DFT-r2SCAN run on orthorhombic Ga8Rh3Sr3 (Immm) finished: 400–700 nm absorption cross section per volume of a sphere in water in the small-particle limit = 18 μm²/μm³, 700–1350 nm absorption cross section per volume of a sphere in water in the small-particle limit = 5.7 μm²/μm³
r2SCAN+U run on monoclinic CrO4Re (C2/m) finished: 400–700 nm absorption cross section per volume of a sphere in water in the small-particle limit = 8.4 μm²/μm³, 700–1350 nm absorption cross section per volume of a sphere in water in the small-particle limit = 3.4 μm²/μm³
DFT-r2SCAN run on orthorhombic AsBaPRh2 (Cmcm) finished: 400–700 nm absorption cross section per volume of a sphere in water in the small-particle limit = 17 μm²/μm³, 700–1350 nm absorption cross section per volume of a sphere in water in the small-particle limit = 9.1 μm²/μm³
DFT-r2SCAN run on cubic Al20CaV2 (Fd-3m) finished: 400–700 nm absorption cross section per volume of a sphere in water in the small-particle limit = 8.9 μm²/μm³, 700–1350 nm absorption cross section per volume of a sphere in water in the small-particle limit = 2.5 μm²/μm³
DFT-r2SCAN run on tetragonal AlGeSm (I4_1md) finished: 400–700 nm absorption cross section per volume of a sphere in water in the small-particle limit = 15 μm²/μm³, 700–1350 nm absorption cross section per volume of a sphere in water in the small-particle limit = 4.8 μm²/μm³
DFT-r2SCAN run on SrZnSi (C2/m) finished: 400–700 nm absorption cross section per volume of a sphere in water in the small-particle limit = 10 μm²/μm³, 700–1350 nm absorption cross section per volume of a sphere in water in the small-particle limit = 3.1 μm²/μm³
DFT-r2SCAN run on orthorhombic Ag2AlPd2Sr (Cmmm) finished: 400–700 nm absorption cross section per volume of a sphere in water in the small-particle limit = 27 μm²/μm³, 700–1350 nm absorption cross section per volume of a sphere in water in the small-particle limit = 5.7 μm²/μm³
DFT-r2SCAN run on orthorhombic N4RuZr6 (Cmcm) finished: 400–700 nm absorption cross section per volume of a sphere in water in the small-particle limit = 21 μm²/μm³, 700–1350 nm absorption cross section per volume of a sphere in water in the small-particle limit = 4.7 μm²/μm³
DFT-r2SCAN run on tetragonal CuPt6Y (P4/mmm) finished: 400–700 nm absorption cross section per volume of a sphere in water in the small-particle limit = 13 μm²/μm³, 700–1350 nm absorption cross section per volume of a sphere in water in the small-particle limit = 4.2 μm²/μm³
DFT-r2SCAN run on tetragonal P3SiZr2 (P-4m2) finished: 400–700 nm absorption cross section per volume of a sphere in water in the small-particle limit = 9.9 μm²/μm³, 700–1350 nm absorption cross section per volume of a sphere in water in the small-particle limit = 5.4 μm²/μm³
DFT-r2SCAN run on Sr3Ga3Si2 (Cmcm) finished: 400–700 nm absorption cross section per volume of a sphere in water in the small-particle limit = 14 μm²/μm³, 700–1350 nm absorption cross section per volume of a sphere in water in the small-particle limit = 6.1 μm²/μm³
DFT-r2SCAN run on tetragonal FeMgRh2 (P4/mmm) finished: 400–700 nm absorption cross section per volume of a sphere in water in the small-particle limit = 12 μm²/μm³, 700–1350 nm absorption cross section per volume of a sphere in water in the small-particle limit = 4.1 μm²/μm³
DFT-r2SCAN run on tetragonal CuNb5 (P4/mmm) finished: 400–700 nm absorption cross section per volume of a sphere in water in the small-particle limit = 13 μm²/μm³, 700–1350 nm absorption cross section per volume of a sphere in water in the small-particle limit = 3.4 μm²/μm³
DFT-r2SCAN run on tetragonal Ba2Ga5Ir2 (P4/mmm) finished: 400–700 nm absorption cross section per volume of a sphere in water in the small-particle limit = 12 μm²/μm³, 700–1350 nm absorption cross section per volume of a sphere in water in the small-particle limit = 5.0 μm²/μm³
DFT-r2SCAN run on cubic Co2CrIn (Fm-3m) finished: 400–700 nm absorption cross section per volume of a sphere in water in the small-particle limit = 12 μm²/μm³, 700–1350 nm absorption cross section per volume of a sphere in water in the small-particle limit = 5.0 μm²/μm³
DFT-r2SCAN run on rhombohedral AgAl3Zr2 (R-3m) finished: 400–700 nm absorption cross section per volume of a sphere in water in the small-particle limit = 14 μm²/μm³, 700–1350 nm absorption cross section per volume of a sphere in water in the small-particle limit = 5.7 μm²/μm³